| Compound | System | Theory | Remark | C11 [GPa] | C22 [GPa] | C33 [GPa] | C23 [GPa] | C13 [GPa] | C12 [GPa] |
|---|---|---|---|---|---|---|---|---|---|
| polar Pca2₁ phase of HfO2 with 6.25 cat.% Lu and compensating vacancies on 1.56% of O sites | (111) film at +2% biaxial strain, one quasi-random Hf30Lu2O63 cell, single domain, axis 1 the long one and 3 along the polarization as counted from fluorite | r2SCAN meta-GGA | not checked against measurements | 268 | 375 | 378 | 110 | 66 | 95 |